Simulation summary

At the rev-vdW-DF2 level, adsorbed layer of Zn atoms on Mo(110) (1.12 nm² cell) shows a work function (0.9 per nm²) of 4.66 eV, a mean Bader charge per adsorbate (0.9 per nm²) of -0.06 e, a work function (14.3 per nm²) of 4.59 eV, a mean Bader charge per adsorbate (14.3 per nm²) of -0.07 e, a work function (18.7 per nm²) of 4.45 eV and a mean Bader charge per adsorbate (18.7 per nm²) of -0.05 e. At the r2SCAN+rVV10 level, a single Na atom on free-standing graphene with a double vacancy in its 555-777 reconstruction (where it lands, in a periodic sheet of 70 atoms) shows a work function (on the atom's side) of 3.74 eV. At the r2SCAN+rVV10 level, the Ru(0001) surface carrying 7.9 adsorbed bromine atoms per nm², with no termination before adsorption (0.76 nm² cell) (remark: this method missed its lab check on level shifts) shows a work function of 5.12 eV and a change in work function from the unmodified surface of 0.04 eV. At the rev-vdW-DF2 level, atomic Cl overlayer on the Ni-Si co-terminated (111) face of NiSi (1.16 nm² cell) shows a work function (0.9 per nm²) of 5.08 eV, a mean Bader charge per adsorbate (0.9 per nm²) of -0.73 e, a work function (3.5 per nm²) of 5.40 eV, a mean Bader charge per adsorbate (3.5 per nm²) of -0.72 e, a work function (5.2 per nm²) of 5.55 eV and a mean Bader charge per adsorbate (5.2 per nm²) of -0.71 e.